Nb<sub>10</sub>Ba<sub>9</sub>O<sub>30</sub> (P-1, #2), (010) surface plane, Nb (out of NbO<sub>2</sub>) termination above O (out of BaO), NbO (out of NbO<sub>2</sub>) and BaO
functional: r2SCAN meta-GGA
work function: 3.11 eV

Ge3Si13 (P1), (1-23) surface, ending in Ge2Si6 over GeSi7
functional: r2SCAN meta-GGA
work function: 4.84 eV